Computed values

bare (001) face of tetragonal W<sub>2</sub>N adopting the β-Mo<sub>2</sub>N structure, ordered monolayer of the amine C8H19N (R-NH2 → RNH2*, R = octyl), 1-molecule cell, 5.46 molecules/nm²; rev-vdW-DF2 (remark: this kind of calculation missed its lab check; such changes were mostly too negative; its size may be too small, as electrons can leak through the layer); work function change upon coating: -2.53 eV
W (Im-3m), ordered alloy with Mo on 1 of 16 W sites, neutral W15Mo cell of symmetry Pm-3m, in tension along [100], other stresses relaxed; r²SCAN; lateral strain in the [010] direction at 15% elongation: -4.4 %; lateral strain in the [010] direction at 17.5% elongation: -5.2 %; lateral strain in the [010] direction at 20% elongation: -6.3 %
amorphous Si<sub>4</sub>O<sub>5</sub>N<sub>2</sub> network, reaction Si-N + HBr → Si-Br + H-N of one molecule with one Si-N bond, single representative site, d(Si–N) = 1.73 Å, attacked Si coordination: 2 O + 2 N, leaving N coordination: 3 Si, ∠Si–N–Si = 123° and 125° to the breaking bond; rev-vdW-DF2 on r²SCAN+rVV10 geometries (remark: barely checked against measurements; a learned potential made the glass; probably about 0.2 eV too low, to judge by coupled cluster on molecules; the attacked bond doesn't fully break); transition state energy E<sub>TS</sub> (referenced to the free gas and pristine glass): 1.48 eV; barrier height from the molecule's lowest-energy configuration adjacent to the bond: 0.55 eV
wurtzite ZnO (P6<sub>3</sub>mc, hexagonal), Pd<sub>Zn</sub> center, net charge 0, S = 1 spin state, roughly Cs-symmetric; DD-PBE0 on HSE06 geometries; total spin-up minus spin-down population of the O atoms: 0.57 electrons; total spin-up minus spin-down population of the Pd atoms: 1.40 electrons; total spin-up minus spin-down population of the Zn atoms: 0.03 electrons
gas-phase dissociative ionization e⁻ + La(OH)(OEt)2 → La(OH)(OEt)⁺ + OEt + 2 e⁻; PBE0-D3(BJ)//ωB97X-D3(BJ) (remark: not checked against measurements; a structure keeps a stray imaginary mode); thermodynamic threshold energy at 0 K: 9.24 eV
HfSiO<sub>4</sub> (I4<sub>1</sub>/amd, tetragonal), N<sub>O</sub>-B<sub>Si</sub> pair, charge -1, spin 1/2, about Cs symmetry, nucleus: Hf with 7 O at 2.12 to 2.30 Å and 1 N at 2.18 Å, 2.18 Å from the atom with the most spin; HSE06 (remark: the isotropic part lacks core polarization); ¹⁷⁷Hf principal hyperfine coupling constant (smallest in magnitude): -23.1 MHz; hafnium-177 hyperfine interaction tensor eigenvalue with the middle absolute value: -26.0 MHz; ¹⁷⁷Hf principal hyperfine coupling constant (largest in magnitude): -28.1 MHz
O_i in amorphous InGaZnO<sub>4</sub> with a low mass density of 5.53 g/cm³, where the defect of charge 0 is a peroxide species, first O coordinated to Ga at 1.87 Å and Zn at 1.95 Å, second to Zn at 1.96 and 2.19 Å, E<sub>F</sub> at the bottom of the conduction band, with respect to 1/2 O<sub>2</sub>; r²SCAN (remark: a learned potential made the glass; not checked against measurements, and a related check on crystals missed; a single hole may be bound too weakly; one site in one model); E<sub>f</sub> (q = -1): -0.85 eV
amorphous oxide of In and Zn in the atomic ratio 1:2, In atom (bonded to 5 O; 3.90 Å from the defect) at an O vacancy holding one H (charge +1; as H on metal; the missing O was bonded to 3 In and 2 Zn; nearest metals Zn at 1.9 Å, In at 2.1 Å, In at 2.5 Å, In at 2.7 Å and Zn at 2.7 Å); r²SCAN (remark: not checked against measurements; a learned potential made the glass; without the cell's charged background, about 0.2 eV higher per unit of positive charge; with the core hole its sign may differ); ΔE<sub>B</sub>(In 1s, initial state) with respect to the pristine-film In average: 0.25 eV; change in the atom's initial-state In 1s binding energy on introducing the defect: -0.03 eV
β-Ga<sub>2</sub>O<sub>3</sub> (C2/m, monoclinic), V<sub>O</sub>-Zn<sub>Ga</sub> pair, charge 0, spin 1/2, on the O site with 3 Ga at a mean 1.91 Å and the Ga site with 6 O at a mean 2.00 Å, about C1 symmetry, nucleus: Ga with 3 O at 1.84 to 1.88 Å, with the most spin; PBEsol on HSE06 geometries (remark: this charge is never the stable one); nuclear quadrupole coupling constant (NQCC) of gallium-69: 26.4 MHz; spin density integrated over the atom's Voronoi cell: 0.374 electrons
Sr<sub>4</sub>Sn<sub>3</sub>O<sub>10</sub> member of the Ruddlesden-Popper homologous series, P21/c, zero stress, ideal RP cell axes, a ≤ b; r²SCAN+rVV10 (remark: this method missed its lab check; the Ruddlesden-Popper cell can't hold tilts that may lower it); soft TO mode frequency for E ∥ a: 127 cm^-1; ω<sub>soft</sub> (E ∥ b): 127 cm^-1; c-axis soft-mode frequency: 154 cm^-1; fraction of the a-axis ionic permittivity due to the soft mode: 0.16; soft-mode fraction of the ionic dielectric constant along b: 0.16; fraction of the c-axis ionic permittivity due to the soft mode: 0.16
hexagonal La2O3 (P-3m1), Al on La's site next to a vacancy of O, charge -1, spin 1/2, on the O site with 4 La at a mean 2.39 Å, about Cs symmetry, nucleus: La with 6 O at 2.38 to 2.84 Å, with the most spin, mean of 2 alike; r²SCAN on HSE06 geometries; spin density integrated over the atom's Voronoi cell: 0.172 electrons
interstitial O in amorphous Ga-Zn oxide (Ga:Zn = 1:5), mean over sites; HISS (remark: a learned potential made the glass; not checked against measurements; it may sooner change its charge at most sites; a lower hop is often missed); lowest single-hop barrier (charge 0, the O-O bond passes to another pair of O): 1.87 eV
stibnite Sb<sub>2</sub>S<sub>3</sub> (Pnma, orthorhombic), Mo<sub>Sb</sub> center, Wyckoff 4c, CN = 5 (S), d<sub>avg</sub> = 2.70 Å, μ<sub>i</sub> = μ<sub>i</sub>(elemental phase); rev-vdW-DF2 with HSE06 band edges (remark: not checked against measurements); formation energy for E<sub>F</sub> in the middle of the band gap: 0.55 eV; favoured charge state with the Fermi energy at the middle of the band gap: 1 e
Si(110) with all other surface sites terminated by H, reaction SnCl3* + H* → SnCl2* + HCl(g) (elimination from an adsorbed fragment; the group's Cl leaves with the other site's H, and its Sn atom bonds to that site) at two bonded surface atoms (Ge-SnCl3 and Ge-H), simulation cell of area 1.25 nm²; r²SCAN+rVV10 (remark: not checked against measurements; no saddle was found); E<sub>a</sub>: 2.11 eV; overall activation energy (maximum energy increase from any state to any later state, including desorption): 2.11 eV
initial complex of WHF<sub>5</sub> with AlH<sub>3</sub> on the gas-phase ligand-exchange pathway to WH<sub>2</sub>F<sub>4</sub> + AlH<sub>2</sub>F, multiplicity = 1; PBE0-D3(BJ)//ωB97X-D3(BJ) (remark: not checked against measurements); enthalpy minus the summed enthalpies of the isolated reactants, all at 298 K: -106.2 kJ mol⁻¹
MgCp2 adsorbed on bare cubic TaN(100), distorted, undissociated, 0.65 molecules/nm²; vdW-DF2 (remark: the same calculation in r2SCAN+rVV10 missed its lab check; partly dissociated, with a bond stretched by over 18%; the thin slab distorts; the surface is metastable, as it has a lower form); adsorbate binding energy E<sub>b</sub> (more negative = stronger binding): -0.73 eV
zinc blende InP (F-43m, cubic), Ga<sub>P</sub> center, global-minimum configuration found for each charge state; r²SCAN (remark: the same atoms are lower as another defect; the spin is unsure); relaxation volume ΔV<sub>rel</sub> of the +1 charge state, Fermi energy at the valence band edge: 11.6 Å³; relaxation volume for q = +1, E<sub>F</sub> at the CBM: 25.2 Å³; sensitivity of the defect formation energy to biaxial tensile strain in the (001) plane, charge state +1, electron chemical potential at the VBM: -45 meV/%; first derivative of the defect formation energy with respect to tensile strain, [110] uniaxial stress, q = +1, Fermi level pinned at the top of the valence band: -22 meV/%
amorphous As<sub>2</sub>Se<sub>3</sub> network, reaction Se-Se + HF → Se-F + H-Se of one molecule with one Se-Se bond, representative 2.37 Å Se–Se bond, attacked Se with 1 Se + 1 As neighbours, leaving Se with 1 Se + 1 As at 90° to the bond; r²SCAN+rVV10 (remark: this method missed its lab check on reaction energies; a learned potential made the glass); energy of the product minus that of the free molecule plus the empty glass: 1.37 eV
reaction CH3OH* → CH3* + OH* on Ir(111) precovered with 2.5 Me-amd per nm², 1.61 nm² cell, Me-amd: N,N'-dimethylacetamidinate; optB88-vdW//rev-vdW-DF2 (remark: the same calculation in rev-vdW-DF2 missed its lab check on clean surfaces' barriers; a lower path, on which other bonds change too, may exist; it binds differently on the clean surface; the clean surface's cell may differ in width); difference in gas-referenced transition-state energy between the covered and clean surfaces (covered − clean): -0.15 eV
amorphous In-Ga-Zn-O (In:Ga:Zn = 2:1:2), O atom (of those within 4 Å) whose 1s level changes most at an O vacancy (charge 0); r²SCAN with a full core hole (remark: such values missed their lab check; a learned potential made the glass; some sites may ionize in a larger cell; some sites include a lasting rearrangement of the glass); chemical shift of the O K absorption edge onset relative to the same atom with no defect (top of the range over 27 sites): 0.33 eV; spread (1 s.d.) of the X-ray absorption onset shift at the oxygen K edge among 27 sites: 0.34 eV; edge-onset shift of the O K-edge X-ray absorption, same atom with versus without the defect, mean over 5 sites bonded to 2 In, 1 Ga and 1 Zn: -0.28 eV; shift in the O K-edge absorption threshold from that of the same atom with no defect, average of the 3 sites with bonds to 1 indium and 2 gallium atoms: -0.21 eV
perovskite (SrZrO<sub>3</sub>)_8 cell with N occupying 2 of the O positions and 1 more left vacant, most favorable arrangement found, cell and ions relaxed, space group P1, pseudo-cubic axes with a ≤ b ≤ c, monodomain fixed-strain response at 0 K; PBEsol (remark: not checked against measurements; the cell is polar, so this may be a frozen ferroelectric's response); large-signal permittivity along b over ±1 MV/cm: 38.0; field-induced polarization at 1 MV/cm along the b axis, for the stiffer field polarity: 3.27 μC/cm2; stored energy density U under an electric field of 1 MV/cm in the less polarizable sense along b: 1.63 J/cm³; field-induced polarization at 1 MV/cm along b in the softer sense: 3.28 μC/cm2; stored energy density ∫E dP from 0 to 1 MV/cm along b, on the softer side of the P–E curve: 1.63 J/cm³
decomposition of surface-bound Rh(cyclo-CCHCHCHCH)(CH<sub>2</sub>CHCHCH<sub>2</sub>) to adsorbed Rh(CH<sub>2</sub>CHCHCH<sub>2</sub>) and adsorbed cyclo-CCHCHCHCH on rhodium (100); harmonic transition-state theory on RPBE//rev-vdW-DF2; 300 °C reverse rate constant per site at unit coverages, log10(k/s⁻¹): 11.2
amorphous In-Ga-Zn-O (In:Ga:Zn = 1:2:1), O atom (bonded to 2 Ga and 1 Zn; 3.56 Å from the defect) at an O vacancy holding one H (charge +1; as H on metal; the missing O was bonded to 1 In and 2 Ga; nearest metals Ga at 1.8 Å, Ga at 2.2 Å, In at 3.3 Å, In at 3.4 Å and Ga at 3.5 Å); r²SCAN (remark: not checked against measurements; a learned potential made the glass; without the cell's charged background, about 0.2 eV higher per unit of positive charge; with the core hole its sign may differ); ΔE<sub>B</sub>(O 1s, initial state) with respect to the pristine-film O average: 0.21 eV; change in the atom's initial-state O 1s binding energy on introducing the defect: -0.12 eV
aqueous [Zr(H<sub>3</sub>SiO<sub>4</sub>)(OH)<sub>2</sub>(H<sub>2</sub>O)<sub>3</sub>]⁺ ion, distorted octahedral, singlet, ligand bound by 1 O, protonated at O ×3; ligand, in any protonation state: silicate; ωB97M-V/SMD//B3LYP-D4 with no outer waters; Wiberg index of the zirconium–oxygen bond to the ligand: 0.76; minimum zirconium–hydroxide Wiberg bond index: 0.94; largest Wiberg index between zirconium and any coordinated OH⁻: 0.95; lowest Zr–OH2 Wiberg bond index: 0.30; maximum Zr–OH₂ Wiberg bond index: 0.33